Compound & Symmetry & System & Theory & Result \\
\hline
triclinic SnZnCu$_{2}$SeS$_{3}$ & P1, No. 1 & - & HSE06 with spin-orbit coupling where it matters, at 300 K & hole density-of-states effective mass (HSE06) 0.95 m0 \\
W3Re & Fm-3m & - & DFT (PBEsol) & bulk modulus B 341 GPa \\
tetragonal LiFeO$_{2}$ (lithium iron(III) oxide) & P4$_{1}$2$_{1}$2, No. 92 & (100) surface plane & r2SCAN+U & ionization potential 5.6 eV \\
orthorhombic BaGaAlS$_{4}$ (barium gallium aluminum sulfide) & Fddd, No. 70 & (010) surface plane & r2SCAN+rVV10 & surface formation energy 0.6 J/m^2 \\
trigonal Sr$_{17}$CaCu$_{18}$P$_{18}$ (strontium calcium copper phosphide) & P$\bar{3}$m1, No. 164 & - & hybrid DFT (HSE06) & calculated density 4.78 g/cc; energy above the convex hull of competing phases 2 meV atom⁻¹ \\
orthorhombic V$_{6}$Si$_{5}$ (vanadium silicide) & Ibam, No. 72 & - & DFT (PBEsol) & bulk modulus B 201 GPa \\
Y4Al4O11 & P1 & - & the study of doping limits (r2SCAN, against HSE06's band edges) & n-type doping limit below the CBM 1.74 eV \\
ZrSeS2 & P21/m & - & optB86b-vdW & E$_{exf}$ 22.5 meV/Å² \\